Computed values

ordered PtSe$_{1.25}$S$_{0.75}$, sheet by DFT-PBE (remark: doubtful: the cell and its end members may not have kept one structure) → mixing energy relative to isostructural PtS$_2$ and PtSe$_2$ sheets 5.080 meV per atom